Simulation summary

crystal & symmetry & functional & mixing energy relative to NiAl and CoAl in the Pm-3m structure [meV atom⁻¹] \\
\hline
CoNiAl2 & P4/mmm & EAM (force field) & 32.77 \\